Simulation summary

1. BaCaSi [Pnma]: PET-OMAD-S (machine-learned potential) bulk modulus B 31 GPa